First-principles data

The neutral V_S defect (site 2 of 3) in Pt4S3Te5 (P3m1) (simulation box of 36 atoms) was studied in optB88-vdW, where its D(E) averaged from about 0.4 eV below to about 0.4 eV above EF equals 0.388 states/eV per atom.